crystal, symmetry, case, functional, remark, substitution energy [eV]
hexagonal Zn4S3Se, P6_3mc, "P_{Se}, substituted fraction x = 1/6", DFT (PBEsol), -, 1.73
YZrSb, I4/mmm, "Bi substituting for Sb, 1 in 10", DFT (PBEsol), -, 0.73
Zr2Mo2C3, P-1, "B substituting for C (next to 3 Mo and 3 Zr), 1 in 15", DFT (PBEsol), -, 0.40
theta-TaN, P-6m2, "As_{N}, substituted fraction x = 1/18", MACE-MPA-0 (machine-learned potential), -, 4.84
Sr2RuPt3Ge4, P-4m2, "Ag substituting for Pt (4-fold site), 1 in 9", DFT (PBEsol), doubtful: it relaxed to a cell whose proportions differ from the given one's by over 8%, 1.65
trigonal TaMoSiC3, P3m1, "Ge_{C} (next to 3 Mo and 1 Ta), substituted fraction x = 1/12", HSE06 hybrid DFT, -, 0.41
Heusler LiNi2Ge, Fm-3m, "Cu_{Ni}, substituted fraction x = 1/16", r2SCAN-L, doubtful: it includes the strain energy of another functional's geometry, 0.40
SrTa4O11, P6322, "Ge substituting for O (site 3 of 3), 1 in 22", r2SCAN+D3(BJ)-ATM, -, 8.21
L12 TaIr3, Pm-3m, "Pd substituting for Ir, 1 in 24", r2SCAN+SOC, -, 0.66
orthorhombic Ca3InNSb2, Immm, "Te_{Sb}, substituted fraction x = 1/10", r2SCAN meta-GGA, -, -1.33
ordered inverse spinel Mg2TiO4, -, "Zr_{Ti}, substituted fraction x = 1/4", DFT (PBEsol), -, -0.43
orthorhombic TiMo2Ge6, C222, "Si_{Ge} (next to 5 Ge, 2 Mo and 3 Ti), substituted fraction x = 1/24", HSE06 hybrid DFT, -, -0.36
Mg3Zr2Ga3, Pmmm, "Ag substituting for Mg (site 1 of 3), 1 in 12", DFT-LDA, doubtful: it includes the strain energy of another functional's geometry, -0.24
NbWMo2Te8, Pm, "Se substituting for Te (site 7 of 8), 1 in 32", r2SCAN+D3(BJ)-ATM, doubtful: it includes the strain energy of another functional's geometry, -0.39
tetragonal Zr2PdAu, P4/mmm, "Hg_{Au}, substituted fraction x = 1/8", PET-OMAD-S (machine-learned potential), -, 0.60
tetragonal Sr3CaF8, I4/mmm, "Ag_{Ca}, substituted fraction x = 1/4", HSE06 hybrid DFT, doubtful: it includes the strain energy of another functional's geometry, 9.62
monoclinic Cu2B2S3Se, C2, "P_{S} (site 2 of 2), substituted fraction x = 1/12", MACE-MPA-0 (machine-learned potential), -, 0.75
rhombohedral Cd2Zn2Se3Te, R3m, "Cu_{Cd} (site 1 of 2), substituted fraction x = 1/8", HSE06 hybrid DFT, doubtful: it includes the strain energy of another functional's geometry, 1.76
trigonal Zr5Si3, P-31m, "Al_{Si}, substituted fraction x = 1/18", DFT (PBEsol), -, 1.45
monoclinic ZrTiTe4, P2/m, "Sn_{Ti}, substituted fraction x = 1/4", PET-OMAD-S (machine-learned potential), doubtful: it includes the strain energy of another functional's geometry, 2.15
tetragonal FeMnAl2, P4/mmm, "Zn_{Fe}, substituted fraction x = 1/8", optB86b-vdW, doubtful: it includes the strain energy of another functional's geometry, 1.28
tetragonal SnSi2As4, P-42m, "Bi_{Sn}, substituted fraction x = 1/4", DFT-LDA, doubtful: it includes the strain energy of another functional's geometry, 0.80
tetragonal CrN, I4/mmm, "Pb_{Cr}, substituted fraction x = 1/16", MACE-MPA-0 (machine-learned potential), -, 4.58
β-InSe, P6_3/mmc, "Fe_{In}, substituted fraction x = 1/16", HSE06+D3(BJ), -, 1.06